* [Hf(NH3)(OH)4(H2O)] in aqueous solution, dist. oct., spin mult. 1: B3LYP-D4/C-PCM with no outer waters max. harmonic vib. freq. 3856 cm-1
* diamond cubic Si (Fd-3m), C on Si's site next to interstitial F, charge -1: r²SCAN (remark: such values missed their lab check; one k-point can split like atoms by about 0.3 eV; the frozen core may make Si's shifts 10 to 20% too large) initial-state chemical shift of the silicon 2p binding energy for one atom 1.5 Å from the centre of the defect, referenced to the perfect lattice 0.59 eV, initial-state chemical shift of the silicon 2p binding energy for one atom 1.6 Å from the centre of the defect, referenced to the perfect lattice 0.50 eV, mean initial-state Si 2p binding energy shift of 2 atoms at 2.8 Å from the defect centre, relative to the pristine crystal 0.29 eV, mean Si 2p BE shift vs. defect-free bulk in the initial-state approximation (2 atoms 3.1 Å from the defect centre, lower-valued of 2 groups at this distance) -0.46 eV, mean Si 2p BE shift vs. defect-free bulk in the initial-state approximation (2 atoms 3.1 Å from the defect centre, higher-valued of 2 groups at this distance) -0.40 eV, mean initial-state Si 2p binding energy shift of 2 atoms at 3.5 Å from the defect centre, relative to the pristine crystal -0.37 eV
* layer of atomic N on the Mo(110) surface, N coverage of 10.7 atoms/nm²: r²SCAN+rVV10 on rescaled rev-vdW-DF2 geometries (remark: the same calculation in rev-vdW-DF2 missed its lab check on pure metals) mean adsorption energy per N atom (N taken from gaseous NH3 minus 3/2 H2, negative if exothermic) -0.48 eV
* Al1 N1 Zr3 (Cmcm), structure optimized with r2SCAN, axes chosen so that b > c > a: GGA-PBEsol ρ₀λ product along a (constant mean free path approximation) 8.59 ×10⁻¹⁶ Ω m², b-axis ρ₀λ figure of merit in the constant-mean-free-path approximation 46.7 ×10⁻¹⁶ Ω m², c-axis ρ₀λ figure of merit in the constant-mean-free-path approximation 17.5 ×10⁻¹⁶ Ω m², ρλ product (constant mean free path, from the direction-averaged conductivity) 15.4 ×10⁻¹⁶ Ω m²
* Ru (P63/mmc), free-standing (0001) slab, 2.99 nm thick,, 14 layers of atoms, upper face decorated with ordered oxygen adatoms at an areal density of 7.9 nm⁻²: r²SCAN relaxed interlayer distance between layers 1 and 2 from the top 2.118 angstrom, relaxed interlayer distance between layers 2 and 3 from the top 2.149 angstrom, relaxed interlayer distance between layers 3 and 4 from the top 2.136 angstrom
* amorphous 5:1:6 indium-gallium-zinc oxide, O atom (bonded to 1 In, 1 Ga and 1 Zn; to 2 In, 1 Ga and 1 Zn without the defect; 2.68 Å from the defect) at an O vacancy (charge +2; the missing O was bonded to 2 In and 1 Ga; nearest metals In at 2.2 Å, Ga at 2.5 Å, Zn at 3.2 Å, Zn at 3.3 Å and In at 3.3 Å): r²SCAN (remark: such values missed their lab check; a learned potential made the glass; includes a lasting rearrangement of the glass) electric quadrupole coupling constant C_Q of the O-17 nucleus 4.59 MHz, EFG asymmetry parameter η 0.82
* bare Cu(111) surface, reaction [C6H6N]* + Hf(NO3)4 → NO3* + [C6H6N]Hf(NO3)3 at a full inhibitor layer of aniline (bound by aniline → C6H6N* + ½ H2; 5.4 per nm²), less one molecule per cell,, cell footprint 1.48 nm²: optB88-vdW//r²SCAN+rVV10 (remark: not checked against measurements; a higher saddle may lie on the way; a surface atom is drawn up, over an unknown barrier; an unconfirmed saddle) energy of the transition state with respect to the separated reactants 1.78 eV, transition-state energy relative to the adsorbed state 2.44 eV
* removal of one chlorine atom from an isolated GaCl2(NH2) molecule to leave GaCl(NH2): CCSD(T)//ωB97X-D3(BJ) (remark: not checked against measurements) bond strength (BDE, 0 K) 4.38 eV
* dissociative electron attachment to gas-phase CrBr producing Cr⁻ and Br: B2GP-PLYP-D3(BJ)//ωB97X-D3(BJ) (remark: not checked against measurements; includes a large, rough spin-orbit shift) minimum energy thermochemically required for the reaction at 0 K 2.86 eV
* reaction Al(dmap)Cl2* → Al(dmap)Cl* + Cl* on Al/Ni-terminated NiAl(110), dmap: 1-dimethylamino-2-propoxide: rev-vdW-DF2 (remark: this method missed its lab check; the saddle has no imaginary mode on a rigid slab; the top lies below the separated reactants or products) ETS − E(gas-phase reactant) -1.70 eV
* the gas-phase addition MoO2Cl2 + SiH4 → Mo(SiH3O)(OH)Cl2: r²SCAN-D4//ωB97X-D3(BJ) (remark: not checked against measurements) ΔH‡(298 K) relative to separated reactants on the singlet surface 150.3 kJ mol⁻¹
* β-Si3N4(0001) with 6.0 F and 6.0 NH per nm², O atom (in C4H10AlO; bonded to C and Al) of reacted AlMe2(OiPr) (split into C4H10AlFO (with F from the slab, on F) and CH3 (on Si)), coverage = 0.67/nm2: r²SCAN ΔSCF on r²SCAN+rVV10 geometries (remark: its lab check passed, but had no case like this; other products may be lower) O 1s core-level binding energy (CLBE, from the surface's pre-adsorption vacuum level, aligned to one measured peak) 536.05 eV
* uncovered monoclinic HfO2 (-111), ligand transfer O* + BF3 → O-BF2* + F*, which hands F to a top Hf atom (originally bonded to 6 O), simulation cell with a 1.31 nm² cross-section parallel to the surface: rev-vdW-DF2//r²SCAN+rVV10 (remark: not checked against measurements; the ligand ends on another atom) best-site reaction energy, ΔEr, with the separated reactants as the zero of energy -1.92 eV
* monoclinic ZrO2 (P21/c), migration of the indium interstitial, path: the lowest for long-range travel within one plane, charge +3: r²SCAN (remark: a rival form or path lies close; not checked against measurements) lowest eigenvalue of the saddle-point elastic dipole tensor relative to the orientation-averaged ground state (positive for lattice expansion) 5.3 eV, middle eigenvalue of ΔP = P_saddle − ⟨P_ground state⟩, with ⟨ ⟩ the average over orientations (positive for lattice expansion) 11.4 eV, highest principal value of the activation elastic dipole tensor (saddle point minus orientation-averaged ground state, positive for expansion) 17.1 eV
* amorphous In-Ga-Zn oxide (In:Ga:Zn = 3:2:1), interstitial H (charge 0; as H on metal; nearest metals Zn at 1.7 Å, Zn at 2.3 Å, Ga at 2.9 Å, Ga at 3.2 Å and Ga at 3.3 Å): r²SCAN (remark: not checked against measurements; a learned potential made the glass; the structure isn't a minimum in HSE06; this form is never the stable one in HSE06) root-mean-square width of the entire electron spin resonance spectrum arising from indium, gallium and hydrogen hyperfine interactions 15.1 mT, root-mean-square width of the entire electron spin resonance spectrum arising from indium, gallium and hydrogen hyperfine interactions (neglecting the nucleus that broadens it most) 4.4 mT, spin PR (fraction of the ~170-atom supercell) 0.037
* amorphous Al2O3 with 7.2 OH per nm², reaction [C6H6N]* + MoCl5 → Cl* + [C6H6N]MoCl4 at a full inhibitor layer of aniline (bound by aniline + OH* → C6H6N* + H2O; 4.5 per nm²), 1.11 nm² cell, gas at 10 Pa: transition-state theory on optB88-vdW//r²SCAN+rVV10 (remark: not checked against measurements; a higher saddle may lie on the way; from a constrained structure, not a true saddle; one patch of a glass that a learned potential made; the constraint may raise the top; the slab has a lower form; with estimated vibrations) Arrhenius activation energy of the reaction from the adsorbed state at 400 °C 2.69 eV, common logarithm of the forward reaction rate coefficient (per second, from the adsorbed state) at 400 °C -9.8, log10 of the reactive sticking coefficient at 400 °C -21.8
* glassy InGaZnO4, O atom (bonded to 1 In, 1 Ga and 1 Zn; 3.55 Å from the defect) at an O vacancy holding two H (charge +2; as one H on metal and a hydroxyl; the missing O was bonded to 2 In and 1 Ga; nearest metals Ga at 1.8 Å, In at 2.1 Å, In at 3.0 Å, Ga at 3.7 Å and Ga at 3.7 Å): LAK on r²SCAN geometries (remark: such values missed their lab check; a learned potential made the glass) electric quadrupole coupling constant C_Q of the O-17 nucleus 5.28 MHz
* N2 O1 Si2 (Cmc21), P_Si–C_N pair, charge 0, atom: C with 1 P at 1.65 Å and 2 Si at 1.78 Å, part of the defect: PBEsol ΔSCF on r²SCAN geometries (remark: such values missed their lab check) C 1s core-level shift with respect to C_N in the -1 charge state 1.68 eV
* low-cristobalite SiO2(101) with 4.9 single silanol groups per square nanometre, reaction O-Mo(NtBu)2(NMe2)* + H2O → O-Mo(NtBu)2(OH)* + HNMe2 (co-reactant's ligand exchange; following O-H* + Mo(NtBu)2(NMe2)2 → O-Mo(NtBu)2(NMe2)* + HNMe2; the grafted Mo is bonded to one O of the surface), cell cross-section 1.63 nm² parallel to the surface: r²SCAN+rVV10 (remark: this method missed its lab check on barriers) forward reaction barrier from the adsorbed state 0.44 eV, ETS − E(separated reactants) -0.31 eV, activation energy of the reverse reaction starting from the adsorbed products 0.51 eV, energetic span of the reaction path, desorption included (largest rise from any state to a later one) 0.85 eV
* Sc(C2H4)I2(ads) → ScI2(ads) + C2H4(ads) on mixed-terminated (Al/Sc) Al3Sc(111): harmonic transition-state theory on r²SCAN+rVV10//rev-vdW-DF2 (remark: the same calculation in rev-vdW-DF2 missed its lab check on barriers) log10 of the rate constant of the forward reaction in s⁻¹ at 200 °C 7.7, log10 of the rate constant of the forward reaction in s⁻¹ at 300 °C 8.9, log10 of the rate constant of the forward reaction in s⁻¹ at 400 °C 9.8, log10 of the reverse rate coefficient in s⁻¹ per surface site at 300 °C, for unit coverages of the reacting species 9.1
* gas-phase reaction Ti(NH2)(OMe)3 → Ti(NH2)(OMe)2 + OMe: r²SCAN-D4//PBE0-D3(BJ) (remark: not checked against measurements) bond dissociation enthalpy at 298 K 394.7 kJ mol⁻¹
* 4H-SiC (P63mc), migration of the chromium interstitial, path: the lowest for long-range travel within one plane, charge 0: HSE (remark: a change of spin could lower the barrier; the supercell may bias an open shell's anisotropy; a doubtful electronic state; not checked against measurements) biaxial strain sensitivity of the activation energy for migration, (001) plane, tension positive 9 meV/%, minimum strain derivative of the migration barrier over orientations, uniaxial stress along [100] (tensile strain positive) -26 meV/%, maximum strain derivative of the migration barrier over orientations, uniaxial stress along [100] (tensile strain positive) 53 meV/%
* reaction Ir(acac)* + H* → Ir* + Hacac* on Ir(211), Hacac: acetylacetone (enol), acac: acetylacetonate: harmonic transition-state theory on r²SCAN+rVV10//rev-vdW-DF2 (remark: the same calculation in rev-vdW-DF2 missed its lab check on barriers; a much lower path may exist; DFT didn't follow the whole path) log10 of the forward rate constant in site⁻¹ s⁻¹ at 200 °C and unit coverages -1.4, log10 of the forward rate constant in site⁻¹ s⁻¹ at 300 °C and unit coverages 1.2, log10 of the forward rate constant in site⁻¹ s⁻¹ at 400 °C and unit coverages 3.0, log10 of the reverse rate coefficient in s⁻¹ per surface site at 300 °C, for unit coverages of the reacting species 7.3
* amorphous 4:1:1 indium-gallium-zinc oxide, In atom (bonded to 6 O at 2.14 to 2.28 Å), no defects, quench #2: r²SCAN with semicore states (remark: such values missed their lab check, which had only other elements; a learned potential made the glass) ¹¹⁵In NMR quadrupolar coupling parameter C_Q -174 MHz